First-principles data

compound  space group  method  result
Mg2Al7  P-31m  r2SCAN meta-GGA  resistivity–mean free path product along the worst axis 7.09 ×10⁻¹⁶ Ω m²
PbTcO4Cl  Pmn21  r2SCAN meta-GGA  ⟨V_Bader⟩(Pb) 22.1 Å^3; ⟨V_Bader⟩(Tc) 10.4 Å^3; ⟨V_Bader⟩(O) 15.0 Å^3; ⟨V_Bader⟩(Cl) 28.6 Å^3
KZnSeF  P63mc  r2SCAN meta-GGA  electron DOS mass m_de 0.27 m_e; effective density of states in the conduction band at 300 K 3.5e+18 per cm³; CB1–CB2 separation 0.27 eV; effective hole mass 0.83 m_e; m*_DOS,h 2.9 m_e; valence-band effective DOS at 300 K 1.2e+20 per cm³
C6H9IS3  P-1  r2SCAN+rVV10  electron DOS mass m_de 5.3 m_e; effective density of states in the conduction band at 300 K 3e+20 per cm³; CB1–CB2 separation 0.02 eV; effective hole mass 12 m_e; m*_DOS,h 13 m_e; valence-band effective DOS at 300 K 1.2e+21 per cm³